DFT results

Within r²SCAN, rhombohedral Au2 In3 Sn1 (#160) is found to have a mean Bader charge (Au) of -1.08 e, a mean Bader charge (In) of 0.56 e and a mean Bader charge (Sn) of 0.47 e. orthorhombic C4 Hf1 Nb3 (#65) was studied in r²SCAN, where its mean Bader charge (Hf) equals 2.03 e, its mean Bader charge (Nb) equals 1.86 e and its mean Bader charge (C) equals -1.90 e. monoclinic Li1 Np1 O5 Sr1 (#15) was studied in r²SCAN, where its mean Bader charge (Li) equals 0.91 e, its mean Bader charge (Sr) equals 1.67 e, its mean Bader charge (Np) equals 2.93 e and its mean Bader charge (O) equals -1.10 e. Within r²SCAN, monoclinic Ag1 N2 Na1 O6 (#15) is found to have a mean Bader charge (Na) of 0.91 e, a mean Bader charge (Ag) of 0.79 e, a mean Bader charge (N) of 0.90 e and a mean Bader charge (O) of -0.58 e. monoclinic Ba6 I2 Se3 (#12) was studied in r²SCAN+rVV10, where its mean Bader charge (Ba) equals 1.20 e, its mean Bader charge (Se) equals -1.55 e and its mean Bader charge (I) equals -0.97 e. Within r²SCAN, rhombohedral Cu1 Ir1 S2 (#166) is found to have a mean Bader charge (Cu) of 0.40 e, a mean Bader charge (Ir) of 0.62 e and a mean Bader charge (S) of -0.51 e. Within r²SCAN, tetragonal Pt5 Sb1 Sc1 (#123) is found to have a mean Bader charge (Sc) of 1.74 e, a mean Bader charge (Pt) of -0.53 e and a mean Bader charge (Sb) of 0.89 e. Within r²SCAN+rVV10, C18H6Br2Cl6N (P-1) is found to have a mean Bader charge (C) of 0.11 e, a mean Bader charge (H) of 0.11 e, a mean Bader charge (N) of -1.28 e, a mean Bader charge (Br) of -0.04 e and a mean Bader charge (Cl) of -0.22 e.